r2SCAN ΔSCF on r2SCAN+rVV10 geometries run on hydroxylated m-HfO₂(1̄11) slab with 2.3 singly coordinated and 2.3 bridge-bonded OH groups per nm² of surface, surface Hf atom (bonded to 6 O; 1.5 Å below the adsorbate-free surface's top heavy atom) beside the adsorbed product of the step O-H* + (O)2Hf(C5H5)(NMe2)* → (O)3Hf(C5H5)* + HNMe2 (earlier: HfCp(NMe2)3 binds at O-H and loses NMe2 as HNMe2, then the grafted group loses NMe2 as HNMe2 to another O-H), surface concentration Γ = 0.76 nm⁻² (remark: its lab check passed, but had no case like this; the product may have lower forms; less sure for a transition metal in a compound) finished: core-level Hf 4f7/2 binding-energy shift (relative to the substrate's own line) = 0.40 eV, initial-state part of the Hf 4f7/2 shift (relative to the substrate's own line) = 0.24 eV, final-state (screening) part of the Hf 4f7/2 shift (relative to the substrate's own line) = 0.16 eV